First-principles data

1. a single Cu adatom on Cu(111) under 1.5% of biaxial tension: transition-state theory on r2SCAN+rVV10 (remark: not checked against measurements; only a scale, as the barrier is under 3 kT) hopping rate per path in the easiest direction at 25 °C 1.8e+11 s⁻¹, hopping rate per path in the easiest direction at 100 °C 2.9e+11 s⁻¹, hopping rate per path in the easiest direction at 250 °C 5e+11 s⁻¹, hopping rate per path in the easiest direction at 400 °C 6.9e+11 s⁻¹
2. a single Cu adatom on one layer of pseudomorphic Rh on Ru(0001): transition-state theory on r2SCAN+rVV10 (remark: not checked against measurements; the added element's arrangement is assumed; only a scale, as the barrier is under 3 kT) hopping rate per path in the easiest direction at 250 °C 1.8e+11 s⁻¹, hopping rate per path in the easiest direction at 400 °C 3.1e+11 s⁻¹